Simulation summary

Within PBEsol+SOC, BaCaFe in P2<sub>1</sub>/m is found to have a net magnetization of 0.74 Bohr magnetons per atom. Mn2Al2SiGe in Imma was studied in r2SCAN meta-GGA, where its net magnetization equals 0.76 Bohr magnetons per atom. MnCu<sub>5</sub> in Cmmm was studied in r2SCAN+rVV10, where its net magnetization equals 0.70 Bohr magnetons per atom. Within LDA+U, Nd<sub>3</sub>SrN in Pm-3m is found to have a net magnetization of 2.08 Bohr magnetons per atom. D03 triiron silicide (-1.2% [110] uniaxial strain) was studied in rMS-RPBEl, where its net magnetization equals 1.26 Bohr magnetons per atom. Experiment gives unstrained Fe3Si (DO3, Fm-3m) a saturation moment per atom of 1.2 μB (extrapolated to 0 K). Within HISS, MnGaAl<sub>2</sub> in I4/mmm is found to have a net magnetization of 0.93 Bohr magnetons per atom. Within v2-sregTM, Fe<sub>5</sub>Co in Cmmm (constrained to the Fe<sub>5</sub>Ir lattice) is found to have a net magnetization of 2.44 Bohr magnetons per atom. L12 MnNi<sub>3</sub> was studied in HISS (remark: doubtful: the run may have ended in a false, metastable or unconverged electronic or spin state), where its net magnetization equals 1.48 Bohr magnetons per atom. Experiment gives it a saturation moment per atom of 1.1 μB (Cu3Au type, 0 K, ordered state). Within HSE12s, CoPt<sub>2</sub> in Immm is found to have a net magnetization of 1.01 Bohr magnetons per atom. Within LDA (VWN), MnIr<sub>2</sub> in Cmmm (+1.2% [010] uniaxial strain) is found to have a net magnetization of 0.77 Bohr magnetons per atom. stannite CoCu2S4Si was studied in HISS (remark: not the ground state), where its net magnetization equals 0.38 Bohr magnetons per atom. HfCo<sub>5</sub> in Cmmm was studied in HSE06 hybrid DFT (remark: doubtful: the cell isn't fully relaxed), where its net magnetization equals 1.39 Bohr magnetons per atom. Within HSE06 hybrid DFT, Mn<sub>2</sub>FeIn in F-43m (remark: not the ground state) is found to have a net magnetization of 2.88 Bohr magnetons per atom. Within vdW-DF-cx, YMnRuSi<sub>2</sub> in I-4m2 is found to have a net magnetization of 0.53 Bohr magnetons per atom. MnCo<sub>5</sub>Sb in P4/mmm was studied in HSE06 hybrid DFT, where its net magnetization equals 1.85 Bohr magnetons per atom. Within HSE06 hybrid DFT, FeAl in Imma (at 6 GPa) (remark: doubtful: the cells may differ in a second way, such as a distortion that only some of them made, so their differences needn't come from the stated change) is found to have a net magnetization of 1.15 Bohr magnetons per atom. Within DFT (PBEsol), Fe<sub>7</sub>Pt in Im-3m is found to have a net magnetization of 2.34 Bohr magnetons per atom. Within PBEsol+SOC, YFe<sub>2</sub>Zn in R3m is found to have a net magnetization of 0.63 Bohr magnetons per atom. Within rVV10, Ti<sub>6</sub>Co<sub>4</sub>CuAg in I4/mmm is found to have a net magnetization of 0.34 Bohr magnetons per atom. PbInFeF<sub>6</sub> in P3m1 was studied in r2SCAN-L, where its net magnetization equals 0.56 Bohr magnetons per atom. Within mTASK, FeO2 in P42nm (+1.6% uniaxial strain along [100], other dimensions held) is found to have a net magnetization of 0.00 Bohr magnetons per atom. MnGa<sub>2</sub>SO<sub>3</sub> in P1 was studied in mBJ (remark: not the ground state), where its net magnetization equals 0.71 Bohr magnetons per atom. Within DSH, Cd<sub>2</sub>MnI<sub>5</sub>Cl in Cm (uniaxial strain ∥ [100]: +3%, transverse dimensions constant) is found to have a net magnetization of 0.56 Bohr magnetons per atom. Within HSE06 hybrid DFT, MnPtNi<sub>4</sub> in Cmmm (-1.5% [100] uniaxial strain) is found to have a net magnetization of 1.34 Bohr magnetons per atom. ScVSi in P4/nmm was studied in HSE06 hybrid DFT, where its net magnetization equals 0.20 Bohr magnetons per atom. Within PBEsol+SOC, ordered GdCoSi<sub>2.5</sub>Ge<sub>0.5</sub> in Amm2 is found to have a net magnetization of 1.36 Bohr magnetons per atom. Within DFT-LDA, Co<sub>4</sub>Ni in Immm ((100) biaxial strain, ε = +1.2%) is found to have a net magnetization of 1.40 Bohr magnetons per atom. Within DFT-LDA, Zn<sub>3</sub>CoN in P4/mmm is found to have a net magnetization of 0.08 Bohr magnetons per atom. V<sub>2</sub>CdCl<sub>6</sub> in C2/m was studied in r2SCAN+D3(BJ) (remark: not the ground state), where its net magnetization equals 0.67 Bohr magnetons per atom. L21 MnFe<sub>2</sub>Si ((110) biaxial strain, ε = +0.8%) was studied in HSE06 hybrid DFT, where its net magnetization equals 2.21 Bohr magnetons per atom. As measured, unstrained MnFe2Si (L21, Fm-3m) has a saturation moment per atom of 0.44 μB (spontaneous magnetisation at 4.2 or 5 K). InMnGaF6 in P312 (-3% biaxial strain in the (0001) plane) was studied in PBEsol+U, where its net magnetization equals 0.56 Bohr magnetons per atom. Within LDA (VWN), TiAu<sub>2</sub> in I4/mmm ((100) biaxial strain, ε = +2.4%) is found to have a net magnetization of 0.08 Bohr magnetons per atom.